Calculated properties

Compound, Case, Method, Remark, Result
an O vacancy with added NH near the interface of amorphous SiO2 on amorphous InGaZnO4 (model 2), 1.3 Å into the amorphous InGaZnO4 from interface 2, HISS, one site in one model; a lower structure may be missing; the passivant doesn't stay bonded at the defect; includes a wider rearrangement of the stack; an unsure charge correction; not checked against measurements, "passivation reaction energy (negative if exothermic) exchanging atoms with N2 molecules and H2 molecules (Fermi level at mid-gap of amorphous InGaZnO4) -2.47 eV; passivation reaction energy (negative if exothermic) from NH3, releasing H2 (Fermi level at mid-gap of amorphous InGaZnO4) -1.24 eV"
Ge dangling bond (backed by two Si and one Ge) with added NH2 near the interface of SiO2 on relaxed Si0.25Ge0.75(001), 1.4 Å into the Si0.25Ge0.75 from interface 1, HISS, "one site in one model; the site was built around H, so may be tight; a lower structure may be missing; the passivant also bonds to other atoms; its depth differs with its charge; not checked against measurements", "passivation reaction energy (negative if exothermic) exchanging atoms with N2 molecules and H2 molecules (Fermi level at mid-gap of Si0.25Ge0.75) -1.40 eV; passivation reaction energy (negative if exothermic) from NH3, releasing 1/2 H2 (Fermi level at mid-gap of Si0.25Ge0.75) -0.17 eV"
Si dangling bond (backed by two C and one N) with added NH2 near the interface of nitrided SiO2 on 4H-SiC(11-20), 0.7 Å into the 4H-SiC from interface 1, HSE06, "one site in one model; the site was built around H, so may be tight; a lower structure may be missing; its depth differs with its charge; not checked against measurements", "passivation reaction energy (negative if exothermic) exchanging atoms with N2 molecules and H2 molecules (Fermi level at mid-gap of 4H-SiC) -2.99 eV; passivation reaction energy (negative if exothermic) from NH3, releasing 1/2 H2 (Fermi level at mid-gap of 4H-SiC) -1.87 eV"